{"compound": "AlI3 adsorbed on the Al-terminated NiAl(100) surface", "method": "RPBE//rev-vdW-DF2", "remark": "the same calculation in rev-vdW-DF2 missed its lab check on binding energies; some starts fell apart, so it may be short-lived", "harmonic free energy of adsorption at 10 Pa (200 °C) [eV]": -0.53, "harmonic free energy of adsorption at 10 Pa (300 °C) [eV]": -0.28, "harmonic free energy of adsorption at 10 Pa (400 °C) [eV]": -0.03}
{"compound": "cyclic CH2CH2CH2CHCH adsorbed on the Rh(100) surface", "method": "rev-vdW-DF2", "remark": "this method missed its lab check on binding energies", "harmonic free energy of adsorption at 10 Pa (200 °C) [eV]": -0.33, "harmonic free energy of adsorption at 10 Pa (300 °C) [eV]": -0.06, "harmonic free energy of adsorption at 10 Pa (400 °C) [eV]": 0.21}
{"compound": "Cu(Me-amd) adsorbed on Al/Cu-terminated θ-CuAl2(101)", "system": "Me-amd: N,N'-dimethylacetamidinate", "method": "rev-vdW-DF2", "remark": "this method missed its lab check on binding energies", "harmonic free energy of adsorption at 10 Pa (200 °C) [eV]": -3.19, "harmonic free energy of adsorption at 10 Pa (300 °C) [eV]": -2.89, "harmonic free energy of adsorption at 10 Pa (400 °C) [eV]": -2.58}
{"compound": "Al(C2H5)2(EtCp) adsorbed on Al-terminated Ni2Al3(10-11)", "method": "r²SCAN+rVV10//rev-vdW-DF2", "remark": "the same calculation in rev-vdW-DF2 missed its lab check on binding energies; an adsorbate's ring lies on the surface, and has nearly left its metal", "harmonic free energy of adsorption at 10 Pa (200 °C) [eV]": -0.79, "harmonic free energy of adsorption at 10 Pa (300 °C) [eV]": -0.49, "harmonic free energy of adsorption at 10 Pa (400 °C) [eV]": -0.18}